First-principles data

Calculations on tetragonal Zr$_{2}$ZnGa$_{5}$(118) surface [I4/mmm, no. 139] with r²SCAN yield a surface energy of 1.19 J/m2.